DFT results

Formula; System; Functional; Remark; Shortest Zn–F bond [Å]; Longest Zn–F bond length [Å]; Interatomic distance between bonded Zn and O atoms [Å]; Length of the Zn-S bond to the adsorbed species [Å]
fluorinated wurtzite ZnO(10-10), with 11.9 F per nm²; "surface Zn atom (bonded to 2 F and O, and to S of the adsorbate; 0.2 Å below the adsorbate-free surface's top heavy atom) beside intact adsorbed EtSH, coverage 0.75 per nm²"; r²SCAN+rVV10; "the surface is metastable, as it has a lower form; a bond of the surface opens"; 1.91; 1.97; 1.93; 2.33